[r²SCAN+rVV10] a-SiO2 with 4.1 surface OH sites per nm², band of the rock of CH3 bonded to C (mixed with the C-C stretch of CH2 bonded to C and Si; wag of CH2 bonded to C and Si; one mode per cell) at the reacting site after the step O-H* + Si(nPr)Cl3 → O-Si(nPr)Cl2* + HCl, A_cell = 1.5 nm² (remark: such values missed their lab check in r2SCAN+rVV10; one small patch, and a learned potential made the glass; the product may have lower forms): harmonic wavenumber = 1077 cm^-1